Simulation summary

BaGe2Rh2 in Fddd was studied in r2SCAN, where its free-carrier plasma energy without interband screening equals 3.11 eV, its smallest eigenvalue of the unscreened plasma frequency tensor equals 2.51 eV, its ħω of the lowest plasmon equals 12.11 eV, its solar-weighted absorptance of an optically thick sample equals 51 %, its daylight transmittance of a 10 nm film equals 41 % and its hyperbolic window width equals 0.00 eV.

Within r2SCAN, IrTi2V in P4/mmm is found to have a free-carrier plasma energy without interband screening of 3.30 eV, a smallest eigenvalue of the unscreened plasma frequency tensor of 3.24 eV, a ħω of the lowest plasmon of 13.94 eV, a solar-weighted absorptance of an optically thick sample of 42 %, a daylight transmittance of a 10 nm film of 21 % and a hyperbolic window width of 0.00 eV.

Within r2SCAN, AlCuGd in P-62m is found to have a free-carrier plasma energy without interband screening of 3.18 eV, a smallest eigenvalue of the unscreened plasma frequency tensor of 2.95 eV, a ħω of the lowest plasmon of 14.06 eV, a plasmonic quality factor −ε1/ε2 at 633 nm of 0.04, a solar-weighted absorptance of an optically thick sample of 43 % and a daylight transmittance of a 10 nm film of 24 %.

Within r²SCAN+rVV10, AsN2Se2 in C2/m is found to have a free-carrier plasma energy without interband screening of 2.98 eV, a smallest eigenvalue of the unscreened plasma frequency tensor of 0.14 eV, a ħω of the lowest plasmon of 7.84 eV, an interband absorption onset energy of 0.53 eV, a solar-weighted absorptance of an optically thick sample of 68 % and a daylight transmittance of a 10 nm film of 66 %.

Ag5Mg in P-62m was studied in r2SCAN, where its free-carrier plasma energy without interband screening equals 8.20 eV, its smallest eigenvalue of the unscreened plasma frequency tensor equals 8.06 eV, its ħω of the lowest plasmon equals 7.35 eV, its plasmonic quality factor −ε1/ε2 at 633 nm equals 4.2, its solar-weighted absorptance of an optically thick sample equals 11 % and its daylight transmittance of a 10 nm film equals 43 %.

Zr6O in P-31m was studied in r2SCAN, where its free-carrier plasma energy without interband screening equals 2.87 eV, its smallest eigenvalue of the unscreened plasma frequency tensor equals 2.37 eV, its ħω of the lowest plasmon equals 9.42 eV, its plasmonic quality factor −ε1/ε2 at 633 nm equals 0.06, its solar-weighted absorptance of an optically thick sample equals 41 % and its daylight transmittance of a 10 nm film equals 18 %.

CrMoRh6 in P4/mmm was studied in r2SCAN, where its free-carrier plasma energy without interband screening equals 5.86 eV, its smallest eigenvalue of the unscreened plasma frequency tensor equals 5.63 eV, its ħω of the lowest plasmon equals 9.53 eV, its plasmonic quality factor −ε1/ε2 at 633 nm equals 0.38, its solar-weighted absorptance of an optically thick sample equals 27 % and its daylight transmittance of a 10 nm film equals 9 %.

Sc3Mg2Cu in P4/mmm was studied in r2SCAN, where its free-carrier plasma energy without interband screening equals 3.80 eV, its smallest eigenvalue of the unscreened plasma frequency tensor equals 3.22 eV, its ħω of the lowest plasmon equals 12.27 eV, its plasmonic quality factor −ε1/ε2 at 633 nm equals 0.45, its solar-weighted absorptance of an optically thick sample equals 40 % and its daylight transmittance of a 10 nm film equals 36 %.

AlMg3Zn2 in Fd-3m was studied in r2SCAN, where its free-carrier plasma energy without interband screening equals 4.83 eV, its ħω of the lowest plasmon equals 12.28 eV, its plasmonic quality factor −ε1/ε2 at 633 nm equals 1.1, its solar-weighted absorptance of an optically thick sample equals 19 %, its daylight transmittance of a 10 nm film equals 13 % and its interband ε2 averaged over 800–2500 nm equals 79.

Within r2SCAN, Cu2Ga8Ni3 in Cmmm is found to have a free-carrier plasma energy without interband screening of 6.30 eV, a smallest eigenvalue of the unscreened plasma frequency tensor of 5.73 eV, a ħω of the lowest plasmon of 14.96 eV, a plasmonic quality factor −ε1/ε2 at 633 nm of 0.35, a solar-weighted absorptance of an optically thick sample of 31 % and a daylight transmittance of a 10 nm film of 26 %.

Al5Cu7Ti in Imm2 was studied in r2SCAN, where its free-carrier plasma energy without interband screening equals 4.25 eV, its smallest eigenvalue of the unscreened plasma frequency tensor equals 3.79 eV, its ħω of the lowest plasmon equals 15.98 eV, its plasmonic quality factor −ε1/ε2 at 633 nm equals 0.20, its solar-weighted absorptance of an optically thick sample equals 37 % and its daylight transmittance of a 10 nm film equals 22 %.

Hf6NO in P-31c was studied in r2SCAN, where its free-carrier plasma energy without interband screening equals 2.05 eV, its smallest eigenvalue of the unscreened plasma frequency tensor equals 1.82 eV, its ħω of the lowest plasmon equals 16.72 eV, its solar-weighted absorptance of an optically thick sample equals 48 %, its daylight transmittance of a 10 nm film equals 25 % and its hyperbolic window width equals 0.00 eV.

FeRuIrAl in F-43m was studied in r2SCAN, where its free-carrier plasma energy without interband screening equals 4.71 eV, its ħω of the lowest plasmon equals 20.53 eV, its solar-weighted absorptance of an optically thick sample equals 46 %, its daylight transmittance of a 10 nm film equals 15 % and its interband ε2 averaged over 800–2500 nm equals 15.

Within r2SCAN, AsSb3Sc6Se2 in C2/m is found to have a free-carrier plasma energy without interband screening of 3.76 eV, a smallest eigenvalue of the unscreened plasma frequency tensor of 3.64 eV, a ħω of the lowest plasmon of 16.88 eV, a solar-weighted absorptance of an optically thick sample of 59 %, a daylight transmittance of a 10 nm film of 39 % and a hyperbolic window width of 0.00 eV.

Within r2SCAN, Sr2Zn3Ga2 in C2/m is found to have a free-carrier plasma energy without interband screening of 4.04 eV, a smallest eigenvalue of the unscreened plasma frequency tensor of 2.55 eV, a ħω of the lowest plasmon of 10.91 eV, a plasmonic quality factor −ε1/ε2 at 633 nm of 0.50, a solar-weighted absorptance of an optically thick sample of 41 % and a daylight transmittance of a 10 nm film of 38 %.

ordered Ta1.5Nb0.5Ru in Cmmm was studied in r2SCAN, where its free-carrier plasma energy without interband screening equals 4.25 eV, its smallest eigenvalue of the unscreened plasma frequency tensor equals 3.77 eV, its ħω of the lowest plasmon equals 15.52 eV, its solar-weighted absorptance of an optically thick sample equals 38 %, its daylight transmittance of a 10 nm film equals 10 % and its hyperbolic window width equals 0.00 eV.